DFT results

- the aqueous cleavage of the Si-O bond of Si(OH)3-OAl(OH)2(H2O) (a cluster model of a silicate of Al) by HF2⁻, 3 further explicit waters, etchant at 1 mol/L, associative path: ωB97M-V/C-PCM//B3LYP-D4 (remark: this method missed its lab check; includes the metal's uptake of water; the metal may hold too few waters; forms with a further bridge, which can be much lower, were left out) Gibbs free energy of the reactant complex relative to the separated reactants at 25 °C -15.7 kJ/mol, ΔG_TS1 referenced to the separate reactants (Si–F bond making and H transfer, T = 25 °C) 34.0 kJ/mol, free energy of intermediate 1 (adduct) at 25 °C with respect to the separated reactants 23.2 kJ/mol, relative Gibbs energy of TS2 (3 H transfers, 25 °C, separated reactants = 0) 33.0 kJ/mol, G(INT2, adduct) − G(separated reactants) at 25 °C -6.6 kJ/mol, ΔG‡ for Si-O bond cleavage via TS3 measured from the separated reactants at 25 °C 9.6 kJ/mol
- aqueous cleavage of the Si-C bond of Si(OH)3-CH2NH2 (a cluster model of a low-k film, as made or after a plasma) by acid hydrolysis with H3O⁺, 3 further explicit waters, etchant at 1 mol/L, associative path: r2SCAN-D4/SMD//B3LYP-D4 (remark: this method missed its lab check) Gibbs free energy of the reactant complex relative to the separated reactants at 25 °C -46.6 kJ/mol, Gibbs energy of activation Δ‡G for TS1 measured from the isolated reactants (formation of the Si-O bond, 25 °C) -3.8 kJ/mol, relative Gibbs energy of the intermediate adduct (25 °C, separated reactants taken as zero) -5.4 kJ/mol, Gibbs free energy of TS2 (Si–C bond cleavage with 2 H transfers) relative to the separated reactants at 25 °C 105.1 kJ/mol, relative Gibbs energy of the post-reaction complex (25 °C, separated reactants as zero) -157.8 kJ/mol
- aqueous-phase scission of the silicon–nitrogen bond in Si(NH2)3-NHSi(CH3)3 (a molecular model for SiCN) by the HF2⁻ ion, 3 further explicit waters, etchant at 1 mol/L, associative path: r2SCAN-D4/SMD//B3LYP-D4 (remark: this method missed its lab check) Gibbs free energy of the reactant complex relative to the separated reactants at 25 °C 4.4 kJ/mol, Gibbs energy of activation Δ‡G for TS1 measured from the isolated reactants (formation of the Si-F bond, 25 °C) 24.8 kJ/mol, free energy of intermediate 1 (adduct) at 25 °C with respect to the separated reactants -30.6 kJ/mol, G(INT2, adduct) − G(separated reactants) at 25 °C 9.6 kJ/mol, Gibbs free energy of TS3 (H transfer) relative to the separated reactants at 25 °C 9.0 kJ/mol, relative free energy ΔG of the adduct INT3 at 25 °C with the separated reactants as reference -6.2 kJ/mol
- the aqueous cleavage of the Si-Br bond of SiH(SiH3)2-Br (a cluster model of silicon after a halogen's etch) by water (helped by HF), 3 further explicit waters, etchant at 1 mol/L, associative path: LC-ωPBE-D3(BJ)/SMD//B3LYP-D4 (remark: this method missed its lab check) Gibbs free energy of the reactant complex relative to the separated reactants at 25 °C 30.6 kJ/mol, relative Gibbs energy of the intermediate adduct (25 °C, separated reactants taken as zero) 24.9 kJ/mol, Gibbs free energy of TS2 (Si–Br bond cleavage with 2 H transfers) relative to the separated reactants at 25 °C 22.9 kJ/mol, relative Gibbs energy of the post-reaction complex (25 °C, separated reactants as zero) 9.5 kJ/mol
- the aqueous cleavage of the Si-O bond of Si(OSiH3)(OH)2-OSiH3 (a cluster model of SiO2) by water (helped by F⁻), 3 further explicit waters, etchant at 1 mol/L, associative path: LC-ωPBE-D3(BJ)/SMD//B3LYP-D4 (remark: this method missed its lab check) Gibbs free energy of the reactant complex relative to the separated reactants at 25 °C 14.0 kJ/mol, Gibbs energy of activation Δ‡G for TS1 measured from the isolated reactants (formation of the Si-O bond, 25 °C) 65.8 kJ/mol, free energy of intermediate 1 (adduct) at 25 °C with respect to the separated reactants 60.3 kJ/mol, ΔG‡(TS2, H transfer) measured from the separated reactants at 25 °C 63.4 kJ/mol, G(INT2, adduct) − G(separated reactants) at 25 °C 56.6 kJ/mol, Gibbs free energy of TS3 (H transfer) relative to the separated reactants at 25 °C 70.3 kJ/mol
- the aqueous cleavage of the Si-O bond of Si(OH)3-OSiH3 (a cluster model of SiO2) by HF with acetic acid, 3 further explicit waters, etchant at 1 mol/L, its parts already together, associative path: ωB97M-V/SMD//B3LYP-D4 (remark: this method missed its lab check) Gibbs free energy of the reactant complex relative to the separated reactants at 25 °C 20.2 kJ/mol, Gibbs energy of activation Δ‡G for TS1 measured from the isolated reactants (formation of the Si-F bond, 25 °C) 46.2 kJ/mol, free energy of intermediate 1 (adduct) at 25 °C with respect to the separated reactants 37.2 kJ/mol, G(TS3, 2 H transfers) − ΣG(isolated reactants) at 25 °C 44.7 kJ/mol, relative free energy ΔG of the adduct INT3 at 25 °C with the separated reactants as reference 38.2 kJ/mol, relative Gibbs energy of the post-reaction complex (25 °C, separated reactants as zero) 6.2 kJ/mol
- aqueous Ge-Si scission with HF as the etching species (Ge(SiH3)3-SiH3 cluster for SiGe), 3 further explicit waters, etchant at 1 mol/L, direct path with no adduct: r2SCAN-D4/SMD//B3LYP-D4 (remark: this method missed its lab check) Gibbs free energy of the reactant complex relative to the separated reactants at 25 °C 32.1 kJ/mol, G_rel of the TS (Ge–F formation + Ge–Si scission + 4 H transfers, 25 °C, zero at isolated reactants) 198.5 kJ/mol, relative Gibbs energy of the post-reaction complex (25 °C, separated reactants as zero) 52.2 kJ/mol
- aqueous-phase ring-opening Si–O cleavage by H3PO4 at the Si(OH)2-O linkage of Si(OH)2O(SiH2O)2 (a cluster model of strained SiO2), 3 further explicit waters, etchant at 1 mol/L, associative path: PBE0-D3(BJ)/SMD//B3LYP-D4 (remark: this method missed its lab check) Gibbs free energy of the reactant complex relative to the separated reactants at 25 °C 10.4 kJ/mol, Gibbs energy of activation Δ‡G for TS1 measured from the isolated reactants (formation of the Si-O bond, 25 °C) 64.9 kJ/mol, free energy of intermediate 1 (adduct) at 25 °C with respect to the separated reactants 47.6 kJ/mol, ΔG‡(TS2, H transfer) measured from the separated reactants at 25 °C 54.4 kJ/mol, G(INT2, adduct) − G(separated reactants) at 25 °C 49.5 kJ/mol, Gibbs free energy of the third transition state (Si–O cleavage with 2 H transfers) relative to the separated reactants at 25 °C 69.3 kJ/mol